crystal	space group	method	density of states within about 0.4 eV of the Fermi level [states/eV per atom]
AuGeBi	#156	rev-vdW-DF2	0.478